DFT results

SevenNet-0 (machine-learned potential) gives MgCd5Y3Ag3 (Imm2) a highest Gamma-point phonon wavenumber of the calculated cell of 206.6 1/cm and a mixing energy relative to Mg2YAg and Cd2YAg in the F-43m structure of -0.664 meV/atom. PET-OMat-S (machine-learned potential) gives orthorhombic SnPt6Sc8Ge (Fmm2, no. 42) a highest Gamma-point phonon wavenumber of the calculated cell of 270.2 1/cm and a mixing energy relative to Sc4Pt3Ge and Sc4Pt3Sn in the Pmm2 structure of 7.392 meV/atom. SevenNet-0 (machine-learned potential) gives monoclinic RuLi2Na3O4 (C2, no. 5) a highest Gamma-point phonon wavenumber of the calculated cell of 534.0 1/cm. PBEsol gives triclinic SrTeH2F4 (P-1, no. 2) a highest Gamma-point phonon wavenumber of the calculated cell of 1481 1/cm. PBEsol predicts that orthorhombic Ga3AlSb2As2 (Amm2, no. 38) has a highest Gamma-point phonon wavenumber of the calculated cell of 356.9 1/cm and a mixing energy relative to Al2SbAs and Ga2SbAs in the Cmmm structure of 4.448 meV/atom. PBEsol predicts that monoclinic W2S5O (C2/m, no. 12) has a highest Gamma-point phonon wavenumber of the calculated cell of 726.9 1/cm. PET-OMat-S (machine-learned potential) gives orthorhombic Ga3InHf8C4 (Imm2, no. 44) a highest Gamma-point phonon wavenumber of the calculated cell of 614.0 1/cm and a mixing energy relative to Hf2GaC and Hf2InC in the P63/mmc structure of 6.177 meV/atom. rigid-ion Morse (force field) gives Ba3ScAlO6 (Cmcm) a highest Gamma-point phonon wavenumber of the calculated cell of 729.8 1/cm and a mixing energy relative to Ba3Al2O6 and Ba3Sc2O6 in the I4/mmm structure of -4.890 meV/atom. MACE-MPA-0 (machine-learned potential) predicts that orthorhombic Y2O2Cl5 (Cmmm, no. 65) has a highest Gamma-point phonon wavenumber of the calculated cell of 373.8 1/cm. MACE-MPA-0 (machine-learned potential) predicts that SiGe5O12 (Cm) has a highest Gamma-point phonon wavenumber of the calculated cell of 1028 1/cm. MACE-MPA-0 (machine-learned potential) gives SrAl5Ga (P4mm) a highest Gamma-point phonon wavenumber of the calculated cell of 345.7 1/cm. PBEsol gives Al3SbAs2 (Imm2) a highest Gamma-point phonon wavenumber of the calculated cell of 350.4 1/cm.